First-principles data

PBEsol+DMFT gives PtNi5 (space group No. 187) (+1.5% (0001) biaxial strain, out-of-plane dimension fixed) a largest screened d-shell local moment in the paramagnetic phase of 0.451 μ_B, a highest instantaneous on-site magnetic moment of the d electrons of 1.053 μ_B and a quasiparticle mass enhancement of 2.549.
PBEsol+DMFT gives Ta5NbCN2 (space group No. 156) a largest screened d-shell local moment in the paramagnetic phase of 0.073 μ_B, a highest instantaneous on-site magnetic moment of the d electrons of 1.687 μ_B and a quasiparticle mass enhancement of 1.019.
PBEsol+DMFT predicts that WMoRuNi (space group Pmm2) has a largest screened d-shell local moment in the paramagnetic phase of 0.114 μ_B, a highest instantaneous on-site magnetic moment of the d electrons of 1.770 μ_B and a quasiparticle mass enhancement of 1.171.
PBEsol+DMFT predicts that Ti6In2N (space group No. 225) has a largest screened d-shell local moment in the paramagnetic phase of 0.295 μ_B, a highest instantaneous on-site magnetic moment of the d electrons of 1.653 μ_B and a quasiparticle mass enhancement of 1.345.
PBEsol+DMFT predicts that TiPS (space group No. 129) has a largest screened d-shell local moment in the paramagnetic phase of 0.120 μ_B, a highest instantaneous on-site magnetic moment of the d electrons of 1.548 μ_B and a quasiparticle mass enhancement of 1.142.
PBEsol+DMFT predicts that NbPt (space group No. 129) has a largest screened d-shell local moment in the paramagnetic phase of 0.081 μ_B, a highest instantaneous on-site magnetic moment of the d electrons of 1.727 μ_B and a quasiparticle mass enhancement of 1.065.
PBEsol+DMFT predicts that WMoGe2Si2 (space group Cm) has a largest screened d-shell local moment in the paramagnetic phase of 0.064 μ_B, a highest instantaneous on-site magnetic moment of the d electrons of 1.685 μ_B and a quasiparticle mass enhancement of 1.030.
PBEsol+DMFT predicts that TiAl5 (space group No. 38) has a largest screened d-shell local moment in the paramagnetic phase of 0.261 μ_B, a highest instantaneous on-site magnetic moment of the d electrons of 1.683 μ_B and a quasiparticle mass enhancement of 1.139.
PBEsol+DMFT predicts that MoTa2W3 (space group No. 10) has a largest screened d-shell local moment in the paramagnetic phase of 0.000 μ_B, a highest instantaneous on-site magnetic moment of the d electrons of 1.725 μ_B and a quasiparticle mass enhancement of 1.013.
PBEsol+DMFT predicts that Co3InAl2 (space group P4/mmm) has a largest screened d-shell local moment in the paramagnetic phase of 0.187 μ_B, a highest instantaneous on-site magnetic moment of the d electrons of 1.354 μ_B and a quasiparticle mass enhancement of 1.508.
PBEsol+DMFT gives Hf2ZrVN4 (space group No. 47) a largest screened d-shell local moment in the paramagnetic phase of 2.167 μ_B and a highest instantaneous on-site magnetic moment of the d electrons of 2.543 μ_B.
PBEsol+DMFT gives Nb5Fe (space group No. 123) (under biaxial strain of +1.6% in the (001) plane) a largest screened d-shell local moment in the paramagnetic phase of 0.753 μ_B, a highest instantaneous on-site magnetic moment of the d electrons of 1.985 μ_B and a quasiparticle mass enhancement of 1.431.
PBEsol+DMFT gives W2Ru3Al3 (space group No. 38) a largest screened d-shell local moment in the paramagnetic phase of 0.086 μ_B, a highest instantaneous on-site magnetic moment of the d electrons of 1.513 μ_B and a quasiparticle mass enhancement of 1.077.
PBEsol+DMFT gives MoIr5 (space group No. 65) (under an applied pressure of 4 GPa) a largest screened d-shell local moment in the paramagnetic phase of 0.105 μ_B, a highest instantaneous on-site magnetic moment of the d electrons of 1.746 μ_B and a quasiparticle mass enhancement of 1.024.
PBEsol+DMFT predicts that BaCoNiAs2 (space group No. 119) (using the BaCoNiP2 cell parameters) has a largest screened d-shell local moment in the paramagnetic phase of 0.391 μ_B, a highest instantaneous on-site magnetic moment of the d electrons of 1.461 μ_B and a quasiparticle mass enhancement of 1.424.
PBEsol+DMFT gives MgMnPt2 (space group No. 47) a largest screened d-shell local moment in the paramagnetic phase of 3.953 μ_B and a highest instantaneous on-site magnetic moment of the d electrons of 4.045 μ_B.
PBEsol+DMFT predicts that TiAl2Si (space group I4/mmm) has a largest screened d-shell local moment in the paramagnetic phase of 0.133 μ_B, a highest instantaneous on-site magnetic moment of the d electrons of 1.648 μ_B and a quasiparticle mass enhancement of 1.106.
PBEsol+DMFT gives Hf2TiCN (space group No. 160) a largest screened d-shell local moment in the paramagnetic phase of 0.184 μ_B, a highest instantaneous on-site magnetic moment of the d electrons of 1.537 μ_B and a quasiparticle mass enhancement of 1.113.
PBEsol+DMFT gives MgCrTeO6 (space group P312) a largest screened d-shell local moment in the paramagnetic phase of 1.950 μ_B and a highest instantaneous on-site magnetic moment of the d electrons of 2.304 μ_B.
PBEsol+DMFT gives TiMoSSe3 (space group No. 156) (under biaxial strain of +1.6% in the (0001) plane) a largest screened d-shell local moment in the paramagnetic phase of 0.097 μ_B, a highest instantaneous on-site magnetic moment of the d electrons of 1.773 μ_B and a quasiparticle mass enhancement of 1.113.
PBEsol+DMFT predicts that Ta5Rh (space group P4/mmm) has a largest screened d-shell local moment in the paramagnetic phase of 0.000 μ_B, a highest instantaneous on-site magnetic moment of the d electrons of 1.258 μ_B and a quasiparticle mass enhancement of 1.013.
PBEsol+DMFT predicts that TiSn2S6 (space group No. 162) has a largest screened d-shell local moment in the paramagnetic phase of 0.020 μ_B and a highest instantaneous on-site magnetic moment of the d electrons of 1.384 μ_B.
PBEsol+DMFT gives TiCoGe (space group P-62m) (-3.6% uniaxial strain along [11-20]) a largest screened d-shell local moment in the paramagnetic phase of 0.243 μ_B, a highest instantaneous on-site magnetic moment of the d electrons of 1.615 μ_B and a quasiparticle mass enhancement of 1.371.
PBEsol+DMFT predicts that LaTi2InC (space group P4/mmm) (on the lattice of LaTi2AlC) has a largest screened d-shell local moment in the paramagnetic phase of 0.351 μ_B, a highest instantaneous on-site magnetic moment of the d electrons of 1.614 μ_B and a quasiparticle mass enhancement of 1.424.